Formula & Space group & Functional & Result \\
\hline
MnS$_{2}$C$_{2}$N$_{2}$ & C2/m & r²SCAN+rVV10, by a search for non-collinear orders & total magnetic moment allowing for noncollinear order 0.00 μB per formula unit \\
SnNi$_{2}$O$_{5}$ & C2/c & r²SCAN+U+rVV10 & formation energy per atom -1.31 eV/atom \\
ZrNiN$_{2}$ & C2/m & DFT (r2SCAN) & formation energy per atom -0.87 eV/atom \\
Sb2SiSe7 & P21 & r²SCAN+rVV10 & magnetization M 0.00 μB per atom \\